{"compound": "interstitially C-doped Σ17 (1 5̄ 5)/(7̄ 1̄ 1) asymmetric GB (61.9°) in CoSi₂ (C1, fluorite)", "system": "MLFF-screened site, rank 1 out of 107 counting from the most stable, areal solute concentration 0.99 atoms/nm²", "method": "RPBE", "remark": "not checked against measurements; may depend on the cell's size", "energy change on segregation from the most stable site in bulk CoSi₂ (negative for binding) [eV]": -0.69}